Computed values

1. trigonal Mg5O(OH)8 [P-3m1]: r²SCAN+rVV10 avg. Bader vol. (Mg) 4.6 Å3, avg. Bader vol. (O) 15.2 Å3, avg. Bader vol. (H) 2.1 Å3
2. monoclinic Ba12Pd5O2 [C2/m]: r2SCAN meta-GGA avg. Bader vol. (Ba) 35.6 Å3, avg. Bader vol. (Pd) 46.4 Å3, avg. Bader vol. (O) 18.2 Å3
3. LiUI4Br2 [C2/m]: r²SCAN+rVV10 avg. Bader vol. (Li) 3.9 Å3, avg. Bader vol. (U) 19.7 Å3, avg. Bader vol. (I) 49.2 Å3, avg. Bader vol. (Br) 39.5 Å3
4. trigonal Eu2(CN2)F2 [P-3m1]: r2SCAN meta-GGA avg. Bader vol. (Eu) 19.2 Å3, avg. Bader vol. (C) 8.6 Å3, avg. Bader vol. (N) 19.6 Å3, avg. Bader vol. (F) 14.8 Å3
5. rhombohedral CoIn(BO3)2 [R-3]: r²SCAN+U avg. Bader vol. (Co) 7.2 Å3, avg. Bader vol. (In) 11.2 Å3, avg. Bader vol. (B) 1.4 Å3, avg. Bader vol. (O) 11.6 Å3
6. monoclinic KV6O11 [P2_1]: r²SCAN+U avg. Bader vol. (K) 15.9 Å3, avg. Bader vol. (V) 7.5 Å3, avg. Bader vol. (O) 11.8 Å3
7. BaIn11 [I41/amd]: r2SCAN meta-GGA avg. Bader vol. (Ba) 31.5 Å3, avg. Bader vol. (In) 28.3 Å3
8. triclinic C8H19N3O2SSn2 [P-1]: r²SCAN+rVV10 avg. Bader vol. (N) 12.6 Å3, avg. Bader vol. (H) 7.0 Å3, avg. Bader vol. (Sn) 14.4 Å3, avg. Bader vol. (C) 11.1 Å3, avg. Bader vol. (O) 14.8 Å3, avg. Bader vol. (S) 34.2 Å3
9. MnInGaO4 [Imma]: r²SCAN+U avg. Bader vol. (Mn) 9.4 Å3, avg. Bader vol. (In) 11.1 Å3, avg. Bader vol. (Ga) 9.3 Å3, avg. Bader vol. (O) 13.2 Å3
10. Zr5TiPd4 [P4/mmm]: r2SCAN meta-GGA avg. Bader vol. (Zr) 16.5 Å3, avg. Bader vol. (Ti) 16.1 Å3, avg. Bader vol. (Pd) 22.5 Å3
11. SrAg2SnSe2S2 [C2]: r²SCAN+rVV10 avg. Bader vol. (Ag) 21.4 Å3, avg. Bader vol. (Sr) 20.2 Å3, avg. Bader vol. (Sn) 18.1 Å3, avg. Bader vol. (Se) 31.3 Å3, avg. Bader vol. (S) 28.0 Å3
12. Ba2Co2ClF7 [P21/m]: r²SCAN+U avg. Bader vol. (Ba) 23.7 Å3, avg. Bader vol. (Co) 9.3 Å3, avg. Bader vol. (Cl) 27.5 Å3, avg. Bader vol. (F) 13.9 Å3